rev-vdW-DF2 gives the band of the Si-O stretch of OH bonded to Mo and Si (one mode per cell) at the reacting site after the step O-MoOCl3* + H → O-MoOCl2* + HCl (earlier: MoOCl4 binds at O-H and loses Cl as HCl) on hydroxylated α-cristobalite SiO2(101) (single silanols, 4.9 OH/nm²) (1.6 nm² cell) (remark: not checked against measurements; the product may have lower forms; less sure, as it couples to atoms that were held) an absolute IR intensity A per cell (E-field perpendicular to the surface) of 25 km/mol.